{"formula": "Nb2V2C3", "sg": "C2/m", "case": "substitutional Cr on the vanadium site, doped with 10% chromium", "xc": "PBEsol", "density of states within about 0.4 eV of the Fermi level [states/eV per atom]": 0.496}
{"formula": "Pd3Se4", "sg": "R-3m", "case": "neutral Se antisite on the Pd site (next to 6 Se), supercell size: 28 atoms", "xc": "LDA", "density of states within about 0.4 eV of the Fermi level [states/eV per atom]": 0.440}
{"formula": "Mo2VSe5Te", "sg": "Cm", "xc": "r²SCAN+D3(BJ)", "density of states within about 0.4 eV of the Fermi level [states/eV per atom]": 0.218, "spin polarisation near the Fermi level [%]": -24.24, "largest spin moment on one atom [μB]": 0.906}
{"formula": "SrCaMg4Al4N8", "sg": "P1", "xc": "DD-RSH-CAM", "median energy of the optical transitions [eV]": 8.783}
{"formula": "Ta2Al", "sg": "I4_1/amd", "case": "(001) facet, 19.4 Å thin film", "xc": "MACE-MPA-0 (machine-learned potential)", "surface energy [J/m2]": 1.72}
{"formula": "TaIrSi", "sg": "Pnma", "case": "(001) facet, 14.5 Å thin film", "xc": "TASK", "work function [eV]": 4.17}
{"formula": "Ge2Si", "sg": "C222_1", "xc": "LAK", "computed widest gap near the Fermi level [eV]": 1.352, "computed gap between filled and empty levels [eV]": 1.352}
{"formula": "Fe3Al", "sg": "Fm-3m", "case": "Ga substituting for Fe (next to 8 Fe), 16.7% Ga", "xc": "MS-PBEl", "remark": "doubtful: the cells may differ in a second way, such as a distortion that only some of them made, so their differences needn't come from the stated change", "density of states within about 0.4 eV of the Fermi level [states/eV per atom]": 0.632, "spin polarisation near the Fermi level [%]": -39.52, "net spin moment of the cell [μB]": 11.36, "largest spin moment on one atom [μB]": 2.648}
{"formula": "Ta2Zn3Al3", "sg": "Pmmm", "case": "substitutional In on the Zn site (next to 4 Al, 4 Ta and 4 Zn), 1 out of 12", "xc": "TM", "remark": "doubtful: it includes the strain energy of another functional's geometry", "substitution energy [eV]": 0.98}
{"formula": "ordered Hf0.2Ti0.8C", "sg": "I4/mmm", "case": "(110) facet, 6.6 Å thin film", "xc": "HSE06", "work function [eV]": 4.25}
{"formula": "MgZn2", "sg": "C2/c", "case": "(001) facet, 4.8 Å thin film", "xc": "PBEsol", "work function [eV]": 3.93}
{"formula": "WSnS3Se", "sg": "Imm2", "case": "(110) surface, 10.2 Å film", "xc": "HSE06", "remark": "doubtful: it includes the strain energy of another functional's geometry", "surface energy [J/m2]": 0.23}
{"formula": "Sr3Au2Al7", "sg": "C2/m", "case": "substitutional Sn on the Al site (7-fold site), 1 out of 21", "xc": "r²SCAN", "lattice constant a [Å]": 10.13, "lattice constant b [Å]": 5.786, "lattice constant c [Å]": 9.620, "mean distance from the doped site to its 7 nearest neighbours [Å]": 2.966, "change in volume per atom [%]": 1.030}
{"formula": "Ba5Au2Ga", "sg": "Fmmm", "xc": "AM05", "density of states within about 0.4 eV of the Fermi level [states/eV per atom]": 1.038}
{"formula": "Rb7KH2Cl2Br4", "sg": "Cm", "xc": "LDA", "remark": "doubtful: it includes the strain energy of another functional's geometry", "formation energy [eV/atom]": -1.70}
{"formula": "V3Mn2Fe", "sg": "P4/mmm", "case": "Ni substituting for Mn, 1 in 8", "xc": "optPBE-vdW", "remark": "doubtful", "density of states within about 0.4 eV of the Fermi level [states/eV per atom]": 1.103, "spin polarisation near the Fermi level [%]": 12.47, "net spin moment of the cell [μB]": 1.948, "largest spin moment on one atom [μB]": 1.385}
{"formula": "Cd3Zn2S5", "sg": "C2", "case": "P substituting for S (site 2 of 3), 20% P", "xc": "HSE06", "computed widest gap near the Fermi level [eV]": 2.141, "computed gap between filled and empty levels [eV]": 0.000}
{"formula": "ThAsS", "sg": "P4/nmm", "xc": "PBEsol", "volume [Å³/atom]": 21.7}
{"formula": "CrNi4", "sg": "I4/m", "case": "(100) facet, 8.3 Å thin film", "xc": "SevenNet-0 (machine-learned potential)", "surface energy [J/m2]": 2.52}
{"formula": "HfTi4C2N3", "sg": "C2/m", "case": "neutral vacant N site (next to 2 Hf and 4 Ti), supercell size: 30 atoms", "xc": "PBEsol", "density of states within about 0.4 eV of the Fermi level [states/eV per atom]": 0.320}
{"formula": "Y4GaTeSe2", "sg": "P2/m", "case": "neutral vacant Te site, supercell size: 32 atoms", "xc": "HSE06", "density of states within about 0.4 eV of the Fermi level [states/eV per atom]": 0.338}
{"formula": "InAlTe2S", "sg": "Cm", "xc": "r²SCAN+D3(BJ)", "volume [Å³/atom]": 29.0}
{"formula": "LaYRhCu", "sg": "F-43m", "case": "(110) surface, 12.3 Å film", "xc": "HSE06", "remark": "doubtful: it includes the strain energy of another functional's geometry", "surface energy [J/m2]": 0.88}
{"formula": "Zr3Co2PtAl3", "sg": "P-62m", "case": "(10-10) facet, 6.0 Å thin film", "xc": "HSE06", "remark": "doubtful: it includes the strain energy of another functional's geometry", "surface energy [J/m2]": 2.24}
{"formula": "6R-calcium disilicide", "case": "substitutional Sr on the Ca site, 1 out of 8", "xc": "HSE06", "density of states within about 0.4 eV of the Fermi level [states/eV per atom]": 0.126}
{"formula": "MnPd6In", "sg": "P4/mmm", "case": "neutral In vacancy, 32-atom cell, from the pure elements", "xc": "PBEsol", "formation energy [eV]": 3.51}
{"formula": "TiNbWAl5", "sg": "P4/mmm", "xc": "LDA", "density of states within about 0.4 eV of the Fermi level [states/eV per atom]": 0.594}
{"formula": "Mg2Fe3P", "sg": "R-3m", "case": "neutral P vacancy, 24-atom cell", "xc": "r²SCAN", "remark": "not the ground state", "mean outward shift of the defect site's first shell of neighbours [Å]": -0.085, "largest shift of a host atom [Å]": 0.093}
{"formula": "Mg2Rh2Zn", "sg": "P4/mbm", "case": "neutral Mg antisite on the Zn site, supercell size: 40 atoms", "xc": "HSE06", "density of states within about 0.4 eV of the Fermi level [states/eV per atom]": 0.316}
{"formula": "KZnSb", "sg": "P-6m2", "case": "(11-20) surface, 4.5 Å film", "xc": "PBEsol", "electron affinity [eV]": 2.45}
{"formula": "CaPb", "sg": "P4/mmm", "xc": "PET-OMAD-S (machine-learned potential)", "formation energy [eV/atom]": -0.57, "observed": "formation enthalpy -119.7 kJ/mol, or -0.6203 eV/atom"}
{"formula": "Cd7HgSe7Te", "sg": "P3m1", "case": "Au substituting for Cd (site 1 of 7), 1 in 21", "xc": "SOGGA11", "remark": "doubtful", "net spin moment of the cell [μB]": 0.312, "largest spin moment on one atom [μB]": 0.069}